DFT results

[ωB97M-V/SMD//B3LYP-D4] second saddle point on the path by which water cleaves the Al–P bond of the AlP model compound AlCl2(H2O)-PH2 in aqueous solution, 3 further explicit waters, in pure water, hydrolysis; at this point: Al-P breaks: Wiberg bond index of the Al–P bond to the leaving group = 0.23, net atomic charge of the aluminum centre from intrinsic atomic orbitals = 1.17 e, IAO charge on the leaving P = 0.14 e
[ωB97M-V/SMD//B3LYP-D4] initial intermediate in aqueous-phase Al–P bond breaking by H3PO4 in the AlCl2(H2O)–PH2 cluster model of AlP, 3 further explicit waters, etchant at 1 mol/L, a path on which the metal first binds the new group; at this point: with the bond whole and no new group other than water on the metal: Wiberg bond index of the Al–P bond to the leaving group = 0.48, net atomic charge of the aluminum centre from intrinsic atomic orbitals = 1.10 e, IAO charge on the leaving P = 0.24 e